{"compound": "Cr2AlInSe6", "space_group": "No. 8", "system": "opposite spins on successive (001) layers", "method": "LDA", "remark": "doubtful: it includes the strain energy of another functional's geometry", "energy referenced to the state obtained from a ferromagnetic (FM) initial guess [meV per Cr atom]": 0.97}